First-principles data

[rev-vdW-DF2//r2SCAN+rVV10] otherwise H-terminated Ge(001)-(2×1), reaction Ga(CH3)3(g) → Ga(CH3)2* + CH3* (dissociative adsorption) at the two atoms of one dimer (bare Ge and bare Ge), in-plane supercell area 2.56 nm² (remark: not checked against measurements): adsorption energy before reaction, E(adsorbed) − E(separated) = -0.59 eV, product energy referenced to the separated reactants = -1.83 eV
[transition-state theory on ωB97M-V//r2SCAN+rVV10] amorphous Si3N4 with 4.3 F and 4.3 NH per nm², reaction F* + BuSH → SBu* + HF (BuSH = butanethiol), 1.16 nm² cell, gas at 10 Pa (remark: r2SCAN+rVV10 missed its lab check on sticking probabilities; its edge-sharing tetrahedra may be unusually reactive; one patch of a glass that a learned potential made; the slab has a lower form): log10 of the net rate per site in s⁻¹ at 150 °C, for this reaction in the absence of competing ones = -16.4, log10 of the net rate per site in s⁻¹ at 250 °C, for this reaction in the absence of competing ones = -13.5, log10 of the net rate per site in s⁻¹ at 350 °C, for this reaction in the absence of competing ones = -11.6, log10 of the net rate per site in s⁻¹ at 450 °C, for this reaction in the absence of competing ones = -10.1
[r2SCAN meta-GGA] La,Ge-codoped polar orthorhombic (Pca2_1) ZrO2 with La on 6.25% and Ge on 3.12% of the cation sites and compensating vacancies on 1.56% of the O sites, zero stress, one Zr29La2GeO63 SQS supercell, coherent switching path through the t-phase (remark: not checked against measurements): ΔE(reversed − initial), same dopant site occupancy = 19.3 meV per formula unit, Ps along c (ΔP/2) = 40.3 μC cm⁻²
[HSE06 on r2SCAN geometries] amorphous InZnO_x (In/Zn = 1/2), In atom (neighbours O at 2.06, 2.13, 2.14, 2.19 and 2.20 Å; nearest metal Zn at 2.92 Å; 3.22 Å from the defect) at an O vacancy (charge +1; the missing O was bonded to 1 In and 3 Zn; nearest metals Zn at 1.7 Å, In at 1.8 Å, Zn at 2.2 Å, Zn at 2.7 Å and In at 3.2 Å) (remark: a learned potential made the glass; it may ionize in a larger cell; this form is never the stable one in HSE06): s-projected atomic spin population (PAW sphere) = 0.006 electrons, p-electron spin moment of the atom within its PAW sphere = 0.003 electrons, atomic d spin population ρd within the PAW radius = 0.000 electrons
[B2GP-PLYP-D3(BJ)//ωB97X-D3(BJ)] cleavage of the CClBrI–Br bond in gas-phase CClBr2I (remark: not checked against measurements): 0 K bond dissociation energy = 2.21 eV
[rev-vdW-DF2//r2SCAN+rVV10] SiF2 on am-SiO2 with a surface OH concentration of 4.1×10¹⁴ cm⁻², coverage 0.69 per nm², reacted: its Si on 1 O and 1 Si, inserted into a surface bond, and in the surface 1 Si-O bond opened (remark: the same calculation in r2SCAN+rVV10 missed its lab check; one small patch, and a learned potential made the glass; the surface is metastable, as it has a lower form; other products may be lower): adsorption energy of the reacted state relative to the gas-phase molecule (negative if exothermic) = -1.43 eV
[scalar-relativistic r2SCAN] an isolated pair of neutral Ru and Te atoms, lowest electronic state found, relative to the separate atoms (remark: not checked against measurements): pair potential V(r) at r = 0.8 Å = 638.1 eV, pair potential V(r) at r = 0.9 Å = 402.2 eV, pair potential V(r) at r = 1 Å = 260.4 eV, pair potential V(r) at r = 1.1 Å = 170.3 eV, pair potential V(r) at r = 1.2 Å = 110.6 eV, pair potential V(r) at r = 1.3 Å = 71.65 eV
[r2SCAN meta-GGA] amorphous InGaO_x (In/Ga = 1/2), O atom (bonded to 1 In and 2 Ga; 3.42 Å from the defect) at interstitial H (charge +1; as a hydroxyl; nearest metals Ga at 2.4 Å, In at 2.5 Å, Ga at 2.6 Å, In at 2.7 Å and Ga at 2.8 Å) (remark: not checked against measurements; a learned potential made the glass; without the cell's charged background, about 0.2 eV higher per unit of positive charge; with the core hole its sign may differ): ΔEB(O 1s, initial state) with respect to the pristine-film O average = -0.10 eV, O 1s binding energy shift without final-state effects, relative to the same atom in the absence of the defect = 0.06 eV
[HSE06-D3(BJ)//r2SCAN+rVV10] hydrogen-passivated Si0.5Ge0.5(100)-(2×1) surface with a single H on every dimer atom, reaction Ge-H* + GeH4 → Ge-GeH3* + H2, in-plane cell area 1.22 nm² (remark: not checked against measurements; one random arrangement of the alloy): reaction energy from the separated reactants to the adsorbed products = -0.53 eV, reaction energy between isolated reactants and isolated products = -0.50 eV, product desorption energy = 0.03 eV
[ωB97M-V//ωB97X-D3(BJ)] the gas-phase dissociative electron attachment e⁻ + HfEtCl → HfEt + Cl⁻ (remark: not checked against measurements; the spin-orbit correction may lower a closed shell slightly too much): minimum energy thermochemically required for the reaction at 0 K = 1.68 eV
[PBE0-D3(BJ)] gas-phase reaction PtO → Pt + O (remark: not checked against measurements; spin-orbit coupling is treated only roughly; a ground state's spin is unsure): ΔHr(T = 298 K) = 347.3 kJ/mol, ΔS at 298 K and 1 bar = 112 J/(mol K)
[transition-state theory on CCSD(T)//ωB97M-V] the gas-phase reaction Ta(O)Et3 → Ta(O)HEt2 + C2H4 (remark: not checked against measurements; the saddle lies below the separated products): base-10 logarithm of the high-pressure limiting rate constant (in s⁻¹) at 200 °C = -2.0, base-10 logarithm of the high-pressure limiting rate constant (in s⁻¹) at 300 °C = 0.4, base-10 logarithm of the high-pressure limiting rate constant (in s⁻¹) at 400 °C = 2.1